Simulation summary

Within HSE06 hybrid DFT, Pd on Sn's site in rutile SnO2 in P42/mnm (charge +1, spin 1/2, about C2v symmetry) is found to have a total spin population on the O atoms of 0.87 electrons, a total spin population on the Pd atoms of 0.14 electrons and a total spin population on the Sn atoms of -0.01 electrons. Si on Zr's site next to a vacancy of O in monoclinic ZrO2 in P21/c (charge +1, spin 1/2, on the O site with 3 Zr at a mean 2.09 Å, about C1 symmetry) was studied in DD-PBE0 on HSE06 geometries (remark: this charge is never the stable one), where its total spin population on the O atoms equals 0.31 electrons, its total spin population on the Si atoms equals 0.01 electrons and its total spin population on the Zr atoms equals 0.68 electrons. Within HSE06 hybrid DFT, a Sc substitutional on Y (Sc_Y) in cubic Y2O3 (defect charge +1, S = 1/2, Y position (6 × O, d_avg = 2.28 Å), ~C1 point symmetry) is found to have a total spin population on the O atoms of 1.03 electrons, a total spin population on the Sc atoms of -0.01 electrons and a total spin population on the Y atoms of -0.02 electrons. A Tc substitutional on Ti (Tc_Ti) in antiferrodistortive SrTiO3 (+2 charge state, S = 1/2, symmetry close to C1) was studied in HSE06 hybrid DFT (remark: some of the distortion may be the host's own), where its total spin population on the O atoms equals 0.27 electrons, its total spin population on the Sr atoms equals 0.00 electrons, its total spin population on the Tc atoms equals 0.71 electrons and its total spin population on the Ti atoms equals 0.02 electrons.